Within HSE06, Ti5Rh3 (Im-3m) is found to have a ΔH_f of -0.71 eV per atom.